{"formula": "Al3FeLa3Si2", "sg": "P31m", "xc": "PBEsol", "density of states within about 0.4 eV of the Fermi level [states/eV per atom]": 0.596}
{"formula": "CN3Nb2V2", "sg": "P3m1", "xc": "r2SCAN", "energy of formation [eV per atom]": -1.04}